- hydroxyl-covered α-Al2O3(0001) surface bearing 15.3 bridging OH groups nm⁻², reaction O-H* + O-HfCl3* → (O)2HfCl2* + HCl (later ligand exchange; following O-H* + HfCl4 → O-HfCl3* + HCl; the grafted Hf is bonded to one O and two OH of the surface), cell cross-section 1.37 nm² parallel to the surface: r2SCAN+rVV10 (remark: this method missed its lab check on barriers; a lower path may exist) activation energy barrier (Ea) 1.77 eV, reverse activation energy from an intermediate 0.82 eV, effective energy barrier including the desorption step (largest climb from any state to any later state) 2.18 eV
- NH2/H-terminated Si(100)-(2×1) (one of each per dimer, all NH2 on the same side of the dimer row), reaction N-H* + Si2Cl6 → N-Si(SiCl3)Cl2* + HCl (first ligand exchange; SiCl3 = trichlorosilyl), calculated in a cell of 1.18 square nanometers: rev-vdW-DF2//r2SCAN+rVV10 (remark: r2SCAN+rVV10 missed its lab check on barriers) intrinsic activation energy (adsorbed state to transition state) 0.20 eV, E(TS) − E(separated reactants) -0.53 eV, Ea,rev (from adsorbed products) 0.57 eV, overall Ea (max. rise from any state to a later state, incl. desorption) 0.83 eV
- β-Si3N4(0001) terminated with 6.0 NH2 and 6.0 NH groups per nm², reaction N-H* + SiMe3(NMe2) → N-SiMe2(NMe2)* + CH4 (first ligand exchange), cell cross-section 1.50 nm² parallel to the surface: HSE06-D3(BJ)//r2SCAN+rVV10 (remark: r2SCAN+rVV10 missed its lab check on barriers) ΔE‡ (from the adsorbed state) 2.44 eV, apparent barrier referenced to separated reactants 1.82 eV, activation energy of the reverse reaction starting from the adsorbed products 3.05 eV, effective energy barrier including the desorption step (largest climb from any state to any later state) 2.44 eV
- H-terminated Si0.5Ge0.5(100)-(2×1) with one H per dimer atom, etch step (*Si)2SiF2 + HF(g) + H2O(g) → (*Si)SiF3 + *SiH + H2O(g) (HF breaking the Si-Si back bond, with H2O as the proton's relay; once the site has reacted with 1 HF), reactant geometry at Si: r(Si–F) = 1.60, 1.61 Å and r(Si–Si) = 2.34, 2.35 Å, scissile bond 2.35 Å, A_cell = 1.22 nm²: HSE06-D3(BJ)//r2SCAN+rVV10 with a CCSD(T) cluster correction (remark: r2SCAN+rVV10 missed its lab check on barriers; one random arrangement of the alloy) barrier height ΔE‡ above the adsorbed pre-reaction complex 1.54 eV, ΔE‡ measured from the separated reactants 0.85 eV, reverse barrier height measured from the adsorbed product state 2.23 eV
- hydroxylated α-cristobalite SiO2(101) with 4.9 single silanols per nm², reaction O-SiPh(OMe)2* + H2O → O-Si(OH)(OMe)2* + C6H6 (co-reactant's ligand exchange; following O-H* + SiPh(OMe)3 → O-SiPh(OMe)2* + MeOH; the grafted Si is bonded to one O of the surface), cell cross-section 1.63 nm² parallel to the surface: ωB97M-V//r2SCAN+rVV10 (remark: r2SCAN+rVV10 missed its lab check on barriers) ΔE‡ (from the adsorbed state) 2.33 eV, apparent barrier referenced to separated reactants 1.61 eV, activation energy of the reverse reaction starting from the adsorbed products 2.81 eV
- clean TiN (100) facet, reaction MoOCl4 → MoOCl3* + Cl* at a full inhibitor layer of butylphosphonic acid (bound by BuPO3H2 → PC4H10O3* + ½ H2; 5.6 per nm²), less one molecule per cell,, cell footprint 1.78 nm²: r2SCAN+rVV10 (remark: not checked against measurements; from a constrained structure, not a true saddle; its electronic state is in doubt; the adsorbed precursor is ionized, so this holds only at about one per cell) barrier height measured from the adsorbed state 0.57 eV
- H-covered GaN(0001)-2×2 with N adatoms, reaction Mg(C5H5)2(g) + H* → MgC5H5* + C5H6(g) (exchange with a surface group; the molecule's C atom bonds to the surface group's H atom, and the rest of the molecule stays on the surface) at a surface N adatom, 1.05 nm² cell: ωB97M-V//r2SCAN+rVV10 (remark: not checked against measurements; the saddle covers only part of the step) ΔE‡ (from the adsorbed state) 1.88 eV, apparent barrier referenced to separated reactants 0.68 eV, reverse barrier (from the adsorbed state) 0.73 eV, effective energy barrier including the desorption step (largest climb from any state to any later state) 1.88 eV
- dimerized Ge(100)-(2×1) with one terminal Ge-H bond per dimer atom, etch step (*Ge)2(*GeH)GeF + HF(g) + NH3(g) → (*Ge)2GeF2 + *GeH2 + NH3(g) (HF breaking the Ge-Ge dimer bond, with NH3 as the proton's relay), computational cell spanning 1.28 nm² in the surface plane: RPBE//r2SCAN+rVV10 (remark: r2SCAN+rVV10 missed its lab check on barriers) barrier height ΔE‡ above the adsorbed pre-reaction complex 0.98 eV, ΔE‡ measured from the separated reactants 0.48 eV, reverse barrier height measured from the adsorbed product state 0.55 eV, overall Ea (max. rise from any state to a later one, incl. desorption) 0.98 eV
- AlN(0001) with a mixed 3:1 NH2:NH3 termination, one group on every top Al atom, reaction N-H* + Ru(EtCp)(dmpd) → N-Ru(dmpd)* + EtCpH (Ru(EtCp)(dmpd) = (2,4-dimethylpentadienyl)(ethylcyclopentadienyl)ruthenium), cell footprint 1.00 nm²: r2SCAN+rVV10 (remark: this method missed its lab check on barriers; crowded by its periodic images; the polar slab has an unscreened field) barrier height measured from the adsorbed state 3.36 eV, transition-state energy referenced to the reactants at infinite separation 2.57 eV
- amorphous HfO2 with 6.7 OH per nm², reaction O-H* + HfCp(OMe)3 → O-Hf(OMe)3* + CpH (HfCp(OMe)3 = (cyclopentadienyl)trimethoxohafnium), 1.19 nm² cell: HSE06-D3(BJ)//r2SCAN+rVV10 (remark: r2SCAN+rVV10 missed its lab check on barriers; one patch of a glass that a learned potential made) barrier height measured from the adsorbed state 1.18 eV, transition-state energy referenced to the reactants at infinite separation -1.60 eV
- clean molybdenum (110) surface, reaction MeSH → SMe* + H* (by S-H scission; MeSH = methanethiol), cell footprint 1.12 nm²: rev-vdW-DF2//r2SCAN+rVV10 (remark: r2SCAN+rVV10 missed its lab check on barriers) barrier height measured from the adsorbed state 0.17 eV, transition-state energy referenced to the reactants at infinite separation -1.46 eV
- hydrogen-terminated 4H-SiC(0001) with one Si-H bond per top-layer Si atom, etch step (*C)3SiH + H(g) → (*C)2SiH2 + *C• (H• breaking the Si-C back bond, from the Si side), computational cell spanning 0.98 nm² in the surface plane: r2SCAN+rVV10 (remark: this method missed its lab check on barriers; a lower path may exist; on the hexagonally stacked one of this polytype's two terraces; semilocal DFT tends to lower or remove radicals' barriers) barrier height ΔE‡ above the adsorbed pre-reaction complex 0.52 eV, ΔE‡ measured from the separated reactants 0.46 eV, reverse activation energy 0.04 eV, largest energy rise from any state to a later one on the reaction profile (overall barrier) 0.52 eV
- otherwise H-covered InN(0001), reaction NH2* + H* → NH* + H2(g) (elimination from an adsorbed fragment; the group's H leaves with the other site's H) at two neighbouring top atoms (In-NH2 and In-H), H on three top atoms in four, 1.30 nm² cell: rev-vdW-DF2//r2SCAN+rVV10 (remark: not checked against measurements; the surface rearranged as it relaxed) activation energy barrier (Ea) 1.68 eV, activation energy of the reverse reaction starting from the adsorbed products 0.68 eV
- organosilicate glass (SiCOH) with one methyl group to three Si (modelled as Si30C10O55H30), reaction Si-O + H2O → Si-OH + H-O of one molecule with one Si-O bond, at the bond with the lowest transition state found: r2SCAN+rVV10 (remark: barely checked against measurements; the glass is a bond-switching model; probably about 0.2 eV too low, to judge by coupled cluster on molecules) reaction barrier measured from the molecule's most stable state beside the bond 0.93 eV
- a-Ta2O5 with an OH site density of 4.7 sites/nm², reaction O-H* + Ru(PhEt)(Et-chd) → O-Ru(Et-chd)(PhEt·H)* (Ru(PhEt)(Et-chd) = (1-ethyl-1,4-cyclohexadiene)(ethylbenzene)ruthenium), cell footprint 1.27 nm²: rev-vdW-DF2//r2SCAN+rVV10 (remark: r2SCAN+rVV10 missed its lab check on barriers; a lower path may exist; one patch of a glass that a learned potential made; the slab has a lower form) barrier height measured from the adsorbed state 1.09 eV, transition-state energy referenced to the reactants at infinite separation -0.17 eV
- adsorbate-free Ru(0001), reaction HfCl4 → HfCl3* + Cl* (dissociative adsorption), cell cross-section 1.01 nm² parallel to the surface: RPBE//r2SCAN+rVV10 (remark: r2SCAN+rVV10 missed its lab check on barriers) ΔE‡ (from the adsorbed state) 0.11 eV, apparent barrier referenced to separated reactants -0.49 eV, reverse activation energy 0.04 eV
- otherwise clean GaAs(111)A-2×2, reaction AsH3(g) + CH3* → AsH2* + CH4(g) (exchange with a surface group; the molecule's H atom bonds to the surface group's C atom, and the rest of the molecule stays on the surface) at a surface Ga atom, As-H at a neighbouring site, 1.66 nm² periodic surface cell: r2SCAN+rVV10 (remark: not checked against measurements) ΔE‡ (from the adsorbed state) 0.99 eV, apparent barrier referenced to separated reactants 0.49 eV, activation energy of the reverse reaction starting from the adsorbed products 1.59 eV
- fluorinated anatase TiO2(101), with 5.2 terminal F and 5.2 bridging F per nm², etch step *TiF2 + *O + HF(g) + HF(g) → *TiF2-F + *O-H + HF(g) (HF splitting its H-F bond over TiF2 and O, with a second HF as the proton's relay), computational cell spanning 1.16 nm² in the surface plane: RPBE//r2SCAN+rVV10 (remark: not checked against measurements) barrier height ΔE‡ above the adsorbed pre-reaction complex 1.76 eV, ΔE‡ measured from the separated reactants 1.66 eV, reverse barrier height measured from the adsorbed product state 0.58 eV
- Cu2O(100) with 5.6 bridging OH per nm² (a model of copper's native oxide), reaction SiMe3(NMe2) → SiMe3* + NMe2* (with further changes of bonds; SiMe3(NMe2) = (dimethylamino)trimethylsilane), 1.43 nm² cell: r2SCAN+rVV10 (remark: this method missed its lab check on barriers) barrier height measured from the adsorbed state 1.46 eV, transition-state energy referenced to the reactants at infinite separation 0.48 eV